DFT results

* (310)-oriented monoclinic Mg8Bi2Te5 surface (C2, #5): r²SCAN+rVV10 specific surface energy 0.51 J/m²
* orthorhombic V2NbO6 (Cmcm, #63): r²SCAN+U (remark: the magnetic order is undecided) largest site-resolved magnetic moment 1.19 μB, μ0M 0.00 T, FM stabilisation energy against the most favourable competing order -1 meV per magnetic atom
* trigonal La4O5 (P-3m1, #164): r2SCAN meta-GGA (remark: the magnetic order is undecided) net spin moment 0.00 μ_B/atom
* orthorhombic SnScBiO5 (Cmc2_1, #36): r²SCAN+rVV10 mass density 6.33 g/cm3, energy above the convex hull of competing phases 144 meV per atom, atomization energy per atom 5.31 eV atom⁻¹
* orthorhombic SnIn3Fe3CoO12 (Cmc2_1, #36): r²SCAN+U G 72 GPa, Young modulus 189 GPa
* Y8MnFe3Sc3AlO24 (Cc): r2SCAN meta-GGA ΔEf -3.31 eV atom⁻¹
* monoclinic MgAgLiSiS4 (Pc, #7): r²SCANh average volume per atom 21.1 Å³ per atom
* tetragonal iron digermanide (P4/mmm, #123): r2SCAN meta-GGA net spin moment 0.61 μ_B/atom
* AgScMoO5 (Pca21): r2SCAN meta-GGA ΔEf -2.29 eV atom⁻¹
* monoclinic Al3YS6 (C2/c, #15): r²SCAN+rVV10 average volume per atom 20.2 Å³ per atom
* hexagonal Ti7B3 (P6_3/mcm, #193): r2SCAN meta-GGA ΔEf -0.26 eV atom⁻¹
* Zr3Os3Si2B (P-62m), (10-11) surface: r2SCAN meta-GGA specific surface energy 2.42 J/m²
* triclinic VScAsSe2 (P1, #1): r²SCAN+rVV10 average volume per atom 21.0 Å³ per atom
* orthorhombic Cu2NiZr (Cmcm, #63): r2SCAN meta-GGA mass density 8.23 g/cm3, energy above the convex hull of competing phases 70 meV per atom, atomization energy per atom 4.74 eV atom⁻¹, total DOS at the Fermi energy 0.58 per eV per atom
* LiSr6Ca4Cr6O26 (P-3): r2SCAN meta-GGA average volume per atom 14.3 Å³ per atom
* rhombohedral Mg2TiCN4 (R-3m, #166): r²SCAN+rVV10 average volume per atom 10.1 Å³ per atom